Computed values

* Zn₂MgRb₂S₄ (space group C2/m): DFT-r2SCAN distance to the next valence band 0.00 eV